According to HSE12, Cd4ZnSe2Te3(11-20) surface in R3m, #160 (8.8 Å film) has an ionization potential of 6.2 eV. According to HISS, the (100) surface of Rb2CaBr4 in C2/m (12.2 Å film) has an ionization potential of 7.1 eV. According to r²SCAN+rVV10, the (110) surface of Rb2PdCl3I in Amm2 (4.1 Å film) has an ionization potential of 5.8 eV. According to HSE06+D3, a 2D slab of ZrGeSeTe3 in Cmc2_1, #36 (2 layers) has an ionization potential of 5.1 eV. According to v2-sregTM, FeAsTe(010) surface in P2_1/c, #14 (12.1 Å film) has an ionization potential of 5.2 eV. At the GGA-PBEsol level, Ga2BP3(11-20) surface in P3m1, #156 (3.6 Å film) shows an ionization potential of 5.7 eV. According to HISS, arsenopyrite-type FeAsSe(001) surface (10.8 Å film) has an ionization potential of 6.0 eV. According to rVV10, a 2D slab of Ge3As2P in C2/m, #12 (2 layers) has an ionization potential of 5.1 eV.